Calculated properties

## NiAs-type cobalt monoantimonide (P6$_3$/mmc), (10-11) slab
PET-MAD, on a structure that it relaxed and DFT didn't results
adsorption energy of atomic hydrogen with the structure optimized and evaluated by a machine-learning potential: -0.25 eV
CO adsorption energy from relaxation with a machine-learned potential: -1.90 eV
difference in adsorption energies (H minus CO) from geometry optimisation with a machine-learned force field: 1.65 eV

## rhodium monotelluride (RhTe) (P6$_3$/mmc), (10-10) slab
PET-MAD, on a structure that it relaxed and DFT didn't results
adsorption energy of atomic hydrogen with the structure optimized and evaluated by a machine-learning potential: -0.32 eV
CO adsorption energy from relaxation with a machine-learned potential: -1.52 eV
difference in adsorption energies (H minus CO) from geometry optimisation with a machine-learned force field: 1.20 eV

## LuAgPb (P-62m), (11-21) slab
PET-MAD, on a structure that it relaxed and DFT didn't results
adsorption energy of atomic hydrogen with the structure optimized and evaluated by a machine-learning potential: -0.93 eV
OH adsorption energy from relaxation with a machine-learned potential: -2.57 eV
difference in adsorption energies (H minus OH) from geometry optimisation with a machine-learned force field: 1.64 eV

## TbRe$_4$Si$_2$ (Cmmm), (010) slab
PET-MAD, on a structure that it relaxed and DFT didn't results
adsorption energy of atomic hydrogen with the structure optimized and evaluated by a machine-learning potential: -0.68 eV
adsorption energy of atomic nitrogen with the structure optimized and evaluated by a machine-learning potential: -0.08 eV
difference in adsorption energies E$_{ad}$(H) − E$_{ad}$(N) predicted by an ML potential on its own relaxed structures: -0.60 eV